First-principles data

The (0001) face of rhombohedral VFe4AlSi2 [R-3m, rhombohedral] (terminated by a half-occupied layer of Fe over Si, from the bulk band edges) was studied in hybrid DFT (HSE06), where its IP equals 4.39 eV.